DFT results

Calculations on Sc on Si's site next to interstitial F in 4H-SiC (space group P63mc) (4H polytype, charge +1, spin 1/2, on the quasi-cubic site of Si, about Cs symmetry, nucleus: Sc with 1 F at 1.88 Å, 4 C at 2.06 to 2.20 Å and 3 Si at 2.60 Å, part of the defect, 2.17 Å from the atom with the most spin) with DD-PBE0 on HSE06 geometries (remark: not checked against measurements) yield a quadrupole coupling eQVzz/h of ⁴⁵Sc of -22.5 MHz.

Calculations on the etch step (*Ge)2(*GeH)Ge(NH2) + HCl(g) → (*Ge)2GeCl(NH2) + *GeH2 (HCl breaking the Ge-Ge dimer bond) on Ge(100)-(2×1), with one H on each dimer atom (1.28 nm² cell) with r2SCAN+rVV10 yield a Ge-Cl distance at the transition state (a bond that the reaction forms) of 3.25 Å, a Ge-H distance at the transition state (a bond that the reaction forms) of 1.74 Å, a Cl-H distance at the transition state (a bond that the reaction breaks) of 1.88 Å, a Ge-Ge distance at the transition state (a bond that the reaction breaks) of 3.10 Å and a lower bound on the transition state's imaginary frequency of 659 cm-1.

With PBEsol on HSE06 geometries, we obtain for the Au_Zr defect in monoclinic zirconium oxide (space group P2_1/c) (charge 0, spin 1/2, about C1 symmetry, nucleus: Zr with 7 O at 2.06 to 2.25 Å, 4.77 Å from the atom with the most spin) (remark: this charge is never the stable one; the isotropic part is numerically unsure by about 3 MHz; the isotropic part lacks core polarization) an isotropic ⁹¹Zr hyperfine coupling a of -3.86 MHz.

With RPBE on rescaled rev-vdW-DF2 geometries, we obtain for Zr in place of one Ni atom 5.2 Å below the ferromagnetic Ni(100) surface (remark: the same calculation in rev-vdW-DF2 missed its lab check on pure metals) a substitution energy (Zr taken from solid Zr, Ni returned to ferromagnetic solid Ni) of -0.88 eV.

With HSE06, we obtain for Ga on Si's site next to Ga on Si's site in α-quartz SiO2 (space group P3221) (in its lowest form at each charge) (remark: the supercell may bias an open shell's anisotropy; not checked against measurements) a transition level above the valence band top at a hydrostatic volume change of -1.5% (0/-1) of 1.449 eV, a transition level above the valence band top at a hydrostatic volume change of +1.5% (0/-1) of 1.489 eV, a transition level above the valence band top at -2% biaxial strain in the (001) plane (0/-1) of 1.360 eV, a transition level above the valence band top at +2% biaxial strain in the (001) plane (0/-1) of 1.567 eV, a transition level above the valence band top at -1% strain under uniaxial stress along [100] in the most favourable orientation (0/-1) of 1.470 eV and a transition level above the valence band top at +1% strain under uniaxial stress along [100] in the most favourable orientation (0/-1) of 1.493 eV.

Calculations on a Co atom (bonded to 5 C, and to Cu of the surface; one of 2 alike) of intact adsorbed Co2(CO)8 on bare Cu(111) (coverage 1.14 per nm²) with r2SCAN ΔSCF on r2SCAN+rVV10 geometries (remark: not checked against measurements; at best metastable, as a reacted form is lower; less sure for a transition metal in a compound) yield a core-level Co 2p3/2 binding-energy shift (relative to Co bonded to 5 C and Co in gaseous Co2(CO)8, after adding the adsorbate-free surface's work function) of -2.89 eV, an initial-state part of the Co 2p3/2 shift (relative to Co bonded to 5 C and Co in gaseous Co2(CO)8, after adding the adsorbate-free surface's work function) of -0.53 eV and a final-state (screening) part of the Co 2p3/2 shift (relative to Co bonded to 5 C and Co in gaseous Co2(CO)8, after adding the adsorbate-free surface's work function) of -2.36 eV.

With LAK on r2SCAN geometries, we obtain for an O atom (bonded to 1 Ga and 3 Zn; 2.52 Å from the defect) at an O vacancy holding one H (charge -1; as H on metal; the missing O was bonded to 1 Ga and 3 Zn; nearest metals Zn at 1.7 Å, Ga at 1.7 Å, Zn at 1.8 Å, Zn at 2.1 Å and Zn at 3.7 Å) in amorphous Ga-Zn oxide (Ga:Zn = 1:1) (remark: such values missed their lab check; a learned potential made the glass; it may ionize in a larger cell; metals trap two of the electrons; the sign means little, as η is near 1) a quadrupole coupling C_Q of ¹⁷O of -1.82 MHz.

Calculations on the reactant complex of the gas-phase protolysis Ta((CH3)3CN)(N(CH3)2)3 + H2O2 → Ta((CH3)3CN)(N(CH3)2)2(OOH) + HN(CH3)2 (S = 0) with ωB97M-V//ωB97X-D3(BJ) (remark: not checked against measurements) yield an enthalpy at 298 K relative to the separated reactants of -35.5 kJ/mol.